1. zinc-blende aluminum phosphide, V_Al: HSE06 hybrid DFT transition level ε(-2/-3) measured from the VBM 1.86 eV, transition level ε(-2/-3) measured down from the CBM 0.43 eV
2. CuMg2AlSe4 (I-42m), Cu on Mg's site: r2SCAN with HSE06 band edges (remark: further charges may be stable) transition level ε(0/-1) measured from the VBM 1.16 eV, transition level ε(0/-1) measured down from the CBM 1.56 eV
3. cesium hexafluoroantimonate (CsSbF6) (#148), V_F: r2SCAN with HSE06 band edges transition level ε(+1/0) measured from the VBM 4.36 eV, transition level ε(+1/0) measured down from the CBM 3.50 eV, transition level ε(0/-1) measured from the VBM 5.83 eV, transition level ε(0/-1) measured down from the CBM 2.02 eV
4. hexagonal La2O3 (P-3m1), Al on La's site next to Zr on La's site: PBE0 (remark: the host may rearrange around Al_La–Zr_La(+2)) transition level ε(+2/+1) measured from the VBM 0.93 eV